{"formula": "non-polar orthorhombic (Pbcn) HfO2 with Gd on 3.12% of the cation sites and Ta on 3.12% of the cation sites", "case": "stress-free, one quasi-random Hf30GdTaO64 cell", "xc": "DFT-LDA", "remark": "not checked against measurements", "shortest axis of the pseudocubic unit cell [Å]": 4.897, "intermediate pseudocubic lattice parameter [Å]": 5.149, "pseudocubic long-axis length [Å]": 5.638}
{"formula": "P42/nmc tetragonal Hf0.5Zr0.5O2, Er on 6.25% of cation sites, compensating O vacancies on 1.56% of O sites", "case": "stress-free, one quasi-random Hf15Zr15Er2O63 cell", "xc": "HSE06 hybrid DFT", "remark": "not checked against measurements", "shortest axis of the pseudocubic unit cell [Å]": 5.082, "intermediate pseudocubic lattice parameter [Å]": 5.090, "pseudocubic long-axis length [Å]": 5.173}
{"formula": "Hf0.5Zr0.5O2 with the monoclinic P21/c structure, Mg acceptors on 3.12% of the cation sublattice, O-site vacancies (1.56%) providing charge compensation", "case": "clamped to the polar phase's (001) plane at -2% biaxial strain, in its own lowest orientation, one quasi-random Zr16Hf15MgO63 cell", "xc": "r2SCAN meta-GGA", "remark": "not checked against measurements", "shortest axis of the pseudocubic unit cell [Å]": 4.948, "intermediate pseudocubic lattice parameter [Å]": 5.153, "pseudocubic long-axis length [Å]": 5.382}
{"formula": "Ce-substituted HfO2 with the tetragonal P42/nmc structure and an Ce cation fraction of 3.12%", "case": "stress-free, one quasi-random Hf31CeO64 cell", "xc": "r2SCAN meta-GGA", "shortest axis of the pseudocubic unit cell [Å]": 5.070, "intermediate pseudocubic lattice parameter [Å]": 5.070, "pseudocubic long-axis length [Å]": 5.210}
{"formula": "HfO2 with the monoclinic P21/c structure, Fe acceptors on 6.25% of the cation sublattice, O-site vacancies (1.56%) providing charge compensation", "case": "stress-free, one quasi-random Hf30Fe2O63 cell", "xc": "r²SCAN+rVV10", "remark": "not checked against measurements", "shortest axis of the pseudocubic unit cell [Å]": 5.092, "intermediate pseudocubic lattice parameter [Å]": 5.158, "pseudocubic long-axis length [Å]": 5.263}
{"formula": "undoped tetragonal ZrO2 (P42/nmc) with charge-uncompensated vacancies on 3.12% of O sites", "case": "clamped to the polar phase's (001) plane at 0% biaxial strain, in its own lowest orientation, Zr32O62 cell", "xc": "r2SCAN meta-GGA", "remark": "not checked against measurements", "shortest axis of the pseudocubic unit cell [Å]": 5.074, "intermediate pseudocubic lattice parameter [Å]": 5.082, "pseudocubic long-axis length [Å]": 5.282}
{"formula": "antipolar o-Hf0.5Zr0.5O2 (Pbca) with 6.25% Y cation substitution compensated by 1.56% vacancies on the O sublattice", "case": "clamped to the polar phase's (001) plane at -1% biaxial strain, in its own lowest orientation, one quasi-random Hf15Zr15Y2O63 cell", "xc": "DFT-LDA", "remark": "not checked against measurements", "shortest axis of the pseudocubic unit cell [Å]": 4.962, "intermediate pseudocubic lattice parameter [Å]": 5.070, "pseudocubic long-axis length [Å]": 5.155}
{"formula": "monoclinic (P21/c) Hf0.5Zr0.5O2 with Ba on 3.12% of the cation sites and compensating vacancies on 1.56% of the O sites", "case": "clamped to the polar phase's (111) plane at +2% biaxial strain, in its own lowest orientation, one quasi-random Zr16Hf15BaO63 cell", "xc": "DFT (PBEsol)", "remark": "not checked against measurements", "shortest axis of the pseudocubic unit cell [Å]": 4.957, "intermediate pseudocubic lattice parameter [Å]": 5.131, "pseudocubic long-axis length [Å]": 5.327}
{"formula": "tetragonal (P42/nmc) ZrO2 with La on 12.5% of the cation sites and compensating vacancies on 3.12% of the O sites", "case": "clamped to the polar phase's (111) plane at -2% biaxial strain, in its own lowest orientation, one quasi-random Zr28La4O62 cell", "xc": "r²SCAN+rVV10", "remark": "not checked against measurements; the tetragonal cell is distorted, and is tetragonal only on average", "shortest axis of the pseudocubic unit cell [Å]": 5.137, "intermediate pseudocubic lattice parameter [Å]": 5.151, "pseudocubic long-axis length [Å]": 5.234}
{"formula": "vacancy-compensated Ba-doped Pca2₁ HfO2, Ba on 3.12% of cation sites and vacancies on 1.56% of O sites", "case": "clamped to the polar phase's (001) plane at -1% biaxial strain, in its own lowest orientation, one quasi-random Hf31BaO63 cell", "xc": "DFT-LDA", "remark": "not checked against measurements", "shortest axis of the pseudocubic unit cell [Å]": 4.929, "intermediate pseudocubic lattice parameter [Å]": 5.058, "pseudocubic long-axis length [Å]": 5.150}
{"formula": "Gd,Ti-codoped t-HfO2 (P42/nmc) with 12.5% Gd and 6.25% Ti on the cation sublattice and 3.12% of O sites vacant for charge compensation", "case": "stress-free, one quasi-random Hf26Gd4Ti2O62 cell", "xc": "r²SCAN+rVV10", "remark": "not checked against measurements; the tetragonal cell is distorted, and is tetragonal only on average; nearer to cubic than to tetragonal", "shortest axis of the pseudocubic unit cell [Å]": 5.103, "intermediate pseudocubic lattice parameter [Å]": 5.114, "pseudocubic long-axis length [Å]": 5.130}
{"formula": "(Lu, Nb) co-doped monoclinic ZrO2 (P21/c) with 6.25% Lu and 6.25% Nb on the cation sites", "case": "stress-free, one quasi-random Zr28Lu2Nb2O64 cell", "xc": "r²SCAN+rVV10", "remark": "not checked against measurements", "shortest axis of the pseudocubic unit cell [Å]": 5.124, "intermediate pseudocubic lattice parameter [Å]": 5.232, "pseudocubic long-axis length [Å]": 5.285}
{"formula": "ZrO2:Gd,Sc (P21/c monoclinic), Gd on 3.12% and Sc on 3.12% of cation sites, compensating vacancies on 1.56% of O sites", "case": "stress-free, one quasi-random Zr30GdScO63 cell", "xc": "r²SCAN+rVV10", "remark": "not checked against measurements", "shortest axis of the pseudocubic unit cell [Å]": 5.145, "intermediate pseudocubic lattice parameter [Å]": 5.238, "pseudocubic long-axis length [Å]": 5.292}
{"formula": "antipolar orthorhombic (Pbca) ZrO2 with Ge on 6.25% of the cation sites", "case": "clamped to the polar phase's (111) plane at -2% biaxial strain, in its own lowest orientation, one quasi-random Zr30Ge2O64 cell", "xc": "DFT (PBEsol)", "remark": "not checked against measurements", "shortest axis of the pseudocubic unit cell [Å]": 4.984, "intermediate pseudocubic lattice parameter [Å]": 5.027, "pseudocubic long-axis length [Å]": 5.207}
{"formula": "tetragonal (P42/nmc) Hf0.5Zr0.5O2 with Y on 6.25% of the cation sites, Ge on 3.12% of the cation sites and compensating vacancies on 1.56% of the O sites", "case": "stress-free, one quasi-random Zr15Hf14Y2GeO63 cell", "xc": "r²SCAN+rVV10", "remark": "not checked against measurements", "shortest axis of the pseudocubic unit cell [Å]": 5.083, "intermediate pseudocubic lattice parameter [Å]": 5.083, "pseudocubic long-axis length [Å]": 5.158}
{"formula": "(La, Nb) co-doped monoclinic ZrO2 (P21/c) with 6.25% La and 6.25% Nb on the cation sites", "case": "clamped to the polar phase's (001) plane at -2% biaxial strain, in its own lowest orientation, one quasi-random Zr28La2Nb2O64 cell", "xc": "DFT (PBEsol)", "remark": "not checked against measurements", "shortest axis of the pseudocubic unit cell [Å]": 4.985, "intermediate pseudocubic lattice parameter [Å]": 5.172, "pseudocubic long-axis length [Å]": 5.431}
{"formula": "HfO2 with the monoclinic P21/c structure, Y acceptors on 6.25% of the cation sublattice, O-site vacancies (1.56%) providing charge compensation", "case": "clamped to the polar phase's (111) plane at +2% biaxial strain, in its own lowest orientation, one quasi-random Hf30Y2O63 cell", "xc": "DFT (PBEsol)", "remark": "not checked against measurements", "shortest axis of the pseudocubic unit cell [Å]": 4.951, "intermediate pseudocubic lattice parameter [Å]": 5.114, "pseudocubic long-axis length [Å]": 5.313}
{"formula": "tetragonal (P42/nmc) HfO2 with Sc on 6.25% of the cation sites and compensating vacancies on 1.56% of the O sites", "case": "clamped to the polar phase's (001) plane at -2% biaxial strain, in its own lowest orientation, one quasi-random Hf30Sc2O63 cell", "xc": "DFT-LDA", "remark": "not checked against measurements", "shortest axis of the pseudocubic unit cell [Å]": 4.877, "intermediate pseudocubic lattice parameter [Å]": 5.038, "pseudocubic long-axis length [Å]": 5.071}
{"formula": "tetragonal (P42/nmc) ZrO2 with Al on 6.25% of the cation sites and compensating vacancies on 1.56% of the O sites", "case": "clamped to the polar phase's (001) plane at -2% biaxial strain, in its own lowest orientation, one quasi-random Zr30Al2O63 cell", "xc": "DFT (PBEsol)", "remark": "not checked against measurements", "shortest axis of the pseudocubic unit cell [Å]": 4.933, "intermediate pseudocubic lattice parameter [Å]": 5.097, "pseudocubic long-axis length [Å]": 5.136}
{"formula": "(Lu, Ta) co-doped monoclinic ZrO2 (P21/c) with 3.12% Lu and 3.12% Ta on the cation sites", "case": "stress-free, one quasi-random Zr30LuTaO64 cell", "xc": "r²SCAN+rVV10", "remark": "not checked against measurements", "shortest axis of the pseudocubic unit cell [Å]": 5.127, "intermediate pseudocubic lattice parameter [Å]": 5.231, "pseudocubic long-axis length [Å]": 5.286}
{"formula": "monoclinic (P21/c) Hf0.5Zr0.5O2 with La on 18.8% of the cation sites and compensating vacancies on 4.69% of the O sites", "case": "stress-free, one quasi-random Hf13Zr13La6O61 cell", "xc": "r2SCAN meta-GGA", "remark": "not checked against measurements", "shortest axis of the pseudocubic unit cell [Å]": 5.253, "intermediate pseudocubic lattice parameter [Å]": 5.278, "pseudocubic long-axis length [Å]": 5.408}
{"formula": "P42/nmc tetragonal Hf0.5Zr0.5O2, Zn on 3.12% of cation sites, compensating O vacancies on 1.56% of O sites", "case": "stress-free, one quasi-random Zr16Hf15ZnO63 cell", "xc": "DFT-LDA", "remark": "not checked against measurements", "shortest axis of the pseudocubic unit cell [Å]": 5.020, "intermediate pseudocubic lattice parameter [Å]": 5.021, "pseudocubic long-axis length [Å]": 5.099}
{"formula": "antipolar o-Hf0.5Zr0.5O2 (Pbca) with 18.8% Lu cation substitution compensated by 4.69% vacancies on the O sublattice", "case": "stress-free, one quasi-random Hf13Zr13Lu6O61 cell", "xc": "DFT (PBEsol)", "remark": "not checked against measurements; a more distorted form of the stress-free antipolar phase is lower", "shortest axis of the pseudocubic unit cell [Å]": 5.088, "intermediate pseudocubic lattice parameter [Å]": 5.115, "pseudocubic long-axis length [Å]": 5.189}
{"formula": "antipolar orthorhombic (Pbca) Hf0.5Zr0.5O2 with Ge on 6.25% of the cation sites", "case": "stress-free, one quasi-random Hf15Zr15Ge2O64 cell", "xc": "DFT (PBEsol)", "remark": "not checked against measurements", "shortest axis of the pseudocubic unit cell [Å]": 5.000, "intermediate pseudocubic lattice parameter [Å]": 5.046, "pseudocubic long-axis length [Å]": 5.204}
{"formula": "tetragonal (P42/nmc) Hf0.5Zr0.5O2", "case": "clamped to the polar phase's (101) plane at +2% biaxial strain, in its own lowest orientation, one quasi-random Hf16Zr16O64 cell", "xc": "r²SCAN+rVV10", "remark": "not checked against measurements; the tetragonal cell is distorted, and is tetragonal only on average", "shortest axis of the pseudocubic unit cell [Å]": 5.060, "intermediate pseudocubic lattice parameter [Å]": 5.141, "pseudocubic long-axis length [Å]": 5.201}
{"formula": "Ce-substituted HfO2 with the tetragonal P42/nmc structure and an Ce cation fraction of 6.25%", "case": "clamped to the polar phase's (111) plane at 0% biaxial strain, in its own lowest orientation, one quasi-random Hf30Ce2O64 cell", "xc": "DFT-LDA", "remark": "not checked against measurements", "shortest axis of the pseudocubic unit cell [Å]": 5.024, "intermediate pseudocubic lattice parameter [Å]": 5.031, "pseudocubic long-axis length [Å]": 5.130}
{"formula": "Gd/F co-doped o-Hf0.5Zr0.5O2 (nonpolar Pbcn, Gd on 6.25% of cation sites, F on 3.12% of anion sites)", "case": "stress-free, one quasi-random Hf15Zr15Gd2O62F2 cell", "xc": "r²SCAN+rVV10", "remark": "not checked against measurements", "shortest axis of the pseudocubic unit cell [Å]": 5.012, "intermediate pseudocubic lattice parameter [Å]": 5.205, "pseudocubic long-axis length [Å]": 5.666}
{"formula": "ZrO2 with the monoclinic P21/c structure, Sb acceptors on 12.5% of the cation sublattice, O-site vacancies (3.12%) providing charge compensation", "case": "stress-free, one quasi-random Zr28Sb4O62 cell", "xc": "HSE06 hybrid DFT", "remark": "not checked against measurements", "shortest axis of the pseudocubic unit cell [Å]": 5.185, "intermediate pseudocubic lattice parameter [Å]": 5.192, "pseudocubic long-axis length [Å]": 5.402}
{"formula": "P42/nmc tetragonal ZrO2, Gd on 6.25% of cation sites, compensating O vacancies on 1.56% of O sites", "case": "clamped to the polar phase's (001) plane at +2% biaxial strain, in its own lowest orientation, one quasi-random Zr30Gd2O63 cell", "xc": "r2SCAN meta-GGA", "remark": "not checked against measurements; the tetragonal cell is distorted, and is tetragonal only on average", "shortest axis of the pseudocubic unit cell [Å]": 5.123, "intermediate pseudocubic lattice parameter [Å]": 5.201, "pseudocubic long-axis length [Å]": 5.398}
{"formula": "tetragonal (P42/nmc) HfO2 with Er on 6.25% of the cation sites and compensating vacancies on 1.56% of the O sites", "case": "clamped to the polar phase's (111) plane at +2% biaxial strain, in its own lowest orientation, one quasi-random Hf30Er2O63 cell", "xc": "DFT (PBEsol)", "remark": "not checked against measurements; the tetragonal cell is distorted, and is tetragonal only on average", "shortest axis of the pseudocubic unit cell [Å]": 5.089, "intermediate pseudocubic lattice parameter [Å]": 5.102, "pseudocubic long-axis length [Å]": 5.194}
{"formula": "Hf0.25Zr0.75O2 in the monoclinic P21/c structure with 4.69% O-site vacancies, uncompensated", "case": "stress-free, one quasi-random Zr24Hf8O61 cell", "xc": "HSE06 hybrid DFT", "remark": "not checked against measurements", "shortest axis of the pseudocubic unit cell [Å]": 5.140, "intermediate pseudocubic lattice parameter [Å]": 5.190, "pseudocubic long-axis length [Å]": 5.302}
{"formula": "tetragonal (P42/nmc) HfO2 with Sn on 6.25% of the cation sites", "case": "stress-free, one quasi-random Hf30Sn2O64 cell", "xc": "DFT-LDA", "remark": "not checked against measurements", "shortest axis of the pseudocubic unit cell [Å]": 5.006, "intermediate pseudocubic lattice parameter [Å]": 5.009, "pseudocubic long-axis length [Å]": 5.115}